TiGe in Cmcm, keeping the ZrGe lattice by PBEsol → N(E) within ~0.2 eV of E_F 0.687 states/eV per atom, avg. Fermi velocity v_F 2.469 10⁵ m/s